1. Ta2WCu (Fm-3m): mBEEF volume 15.6 Å³ per atom